Within r2SCAN+D4, Mg4 S4 Se1 Te1 Zn2 (space group Cm) is found to have a m$_{h}$* (harmonic average over directions) of 0.698 m0.
Within r2SCAN+D3(BJ)-ATM, Ca1 O16 W4 Zn3 (space group P2) is found to have a m$_{h}$* (harmonic average over directions) of 2.644 m0.
Within DFT-PBEsol, B2NP (space group I-42d) is found to have a m$_{h}$* (harmonic average over directions) of 0.790 m0, a Hill-averaged shear modulus G$_{H}$ of 224.8 GPa, a Hill Young's modulus E$_{H}$ of 515.5 GPa, an elastic stiffness constant C$_{11}$ of 494.3 GPa and an elastic stiffness constant C$_{12}$ of 116.8 GPa.
Within DFT-PBEsol, ordered Ga$_{0.2}$Al$_{0.8}$As$_{0.8}$Sb$_{0.2}$ (space group Imm2) is found to have a m$_{h}$* (harmonic average over directions) of 0.197 m0, a Hill-averaged shear modulus G$_{H}$ of 37.22 GPa, a Hill Young's modulus E$_{H}$ of 94.22 GPa, a Poisson's ratio from the Hill-averaged bulk and shear moduli of 0.266 and an empirically estimated Vickers hardness of 5.620 GPa.
I6 K2 Po1 (space group I4/m) was studied in vdW-DF (remark: doubtful), where its m$_{h}$* (harmonic average over directions) equals 1.106 m0.
LaLuNb2O8 (space group I-4) was studied in DFT (LDA) (remark: doubtful), where its m$_{h}$* (harmonic average over directions) equals 1.895 m0.
Within DFT-PBEsol, SnHgS2 (space group R3m) is found to have a m$_{h}$* (harmonic average over directions) of 0.678 m0, a Hill-averaged shear modulus G$_{H}$ of 12.81 GPa, a Hill Young's modulus E$_{H}$ of 34.92 GPa, a Poisson's ratio from the Hill-averaged bulk and shear moduli of 0.363 and an aggregate compressional wave velocity V$_{P}$ of 3.085 km s⁻¹.
Within DFT (r2SCAN), Fr1 Hg1 Na1 S2 (space group I$\bar{4}$m2) is found to have a m$_{h}$* (harmonic average over directions) of 0.574 m0.
Within DFT-PBEsol, Al1 B2 Ga1 In1 N5 (space group Cm) is found to have a m$_{h}$* (harmonic average over directions) of 0.965 m0, a Hill-averaged shear modulus G$_{H}$ of 126.9 GPa, a Hill Young's modulus E$_{H}$ of 320.4 GPa, a maximum phonon frequency at Γ (simulation cell) of 987.3 1/cm, a Poisson's ratio from the Hill-averaged bulk and shear moduli of 0.262 and an aggregate compressional wave velocity V$_{P}$ of 8.569 km s⁻¹.
Be1 Cs1 P1 (space group P$\bar{6}$m2) was studied in HLE17 (remark: doubtful), where its m$_{h}$* (harmonic average over directions) equals 0.527 m0.
Within DFT (LDA), LiBa2CuAs2 (space group P-6m2) (remark: doubtful: the gap is so narrow that the bands may be inverted) is found to have a m$_{h}$* (harmonic average over directions) of 0.078 m0.
Within rVV10, GeC2N2S2 (space group P-1) (remark: doubtful) is found to have a m$_{h}$* (harmonic average over directions) of 1.356 m0.